Cu5Au2Al2 (space group C2/m) by r2SCAN meta-GGA → R(450 nm) 52 %, R(550 nm) 71 %, R(633 nm) 72 %, R(650 nm) 72 %
LaScSi (space group P4/nmm) by r2SCAN meta-GGA → R(450 nm) 48 %, R(550 nm) 50 %, R(633 nm) 47 %, R(650 nm) 46 %
Y3Ir2Si4 (space group C2/m) by r2SCAN meta-GGA → R(450 nm) 38 %, R(550 nm) 44 %, R(633 nm) 52 %, R(650 nm) 53 %
Au11CuSr (space group C2/m, No. 12) by r2SCAN meta-GGA → R(450 nm) 47 %, R(550 nm) 61 %, R(633 nm) 70 %, R(650 nm) 72 %
MoPtRh2 (space group Amm2, No. 38) by r2SCAN meta-GGA → R(450 nm) 72 %, R(550 nm) 66 %, R(633 nm) 65 %, R(650 nm) 65 %
AlCoTi (space group P6_3/mmc, No. 194) by r2SCAN meta-GGA → R(450 nm) 56 %, R(550 nm) 55 %, R(633 nm) 56 %, R(650 nm) 55 %
AuRhScZn (space group F-43m, No. 216) by r2SCAN meta-GGA → R(450 nm) 41 %, R(550 nm) 39 %, R(633 nm) 51 %, R(650 nm) 54 %
Y6CO3N2 (space group C2/m) by r2SCAN meta-GGA → R(450 nm) 15 %, R(550 nm) 7 %, R(633 nm) 29 %, R(650 nm) 43 %